compound & space group & theory & remark & result \\
\hline
InMg$_{2}$Rh$_{3}$ & Cmmm & HSE12s & without LO-TO splitting & highest Γ-point phonon frequency 311 cm⁻¹ \\
La2Al2SeS3 & Pm & PET-OMat-S (machine-learned potential) & - & elastic Debye temperature θ$_{D}$ 326.8 K \\